DFT results

BPSG with an atomic ratio B:P:Si = 3:2:14 (modeled as Si28B6P4O75), reaction P=O + H2O → P(OH)-OH of one molecule with one P=O bond, at the bond with the lowest transition state found
functional: rev-vdW-DF2 on r2SCAN+rVV10 geometries
remark: barely checked against measurements; the glass is a bond-switching model; probably about 0.2 eV too low, to judge by coupled cluster on molecules; a higher saddle may lie on the way
ΔE‡ relative to the molecule's lowest minimum beside the bond: 0.48 eV